{"compound": "Tl2CdSiTe4", "space_group": "I-42m, #121", "method": "HSE06, with r²SCAN's spin-orbit correction", "theoretical band gap in the photodiode [eV]": 0.83}
{"compound": "CuSbTe2", "space_group": "Pnma, #62", "system": "wavelength: 940, thickness: 800, diameter: 10, bias: 2.8, gap: HSE06, bands: hse06", "method": "HSE06, with r²SCAN's spin-orbit correction", "theoretical band gap in the photodiode [eV]": 0.66}
{"compound": "Ag2MgGeTe4", "space_group": "I-4, #82", "system": "wavelength: 780, thickness: 2000, diameter: 20, bias: 3, gap: HSE06, bands: hse06", "method": "HSE06, with r²SCAN's spin-orbit correction", "theoretical band gap in the photodiode [eV]": 0.95}
{"compound": "Cd2ZnTe3", "space_group": "Imm2, #44", "method": "HSE06, with r²SCAN's spin-orbit correction", "theoretical band gap in the photodiode [eV]": 1.48}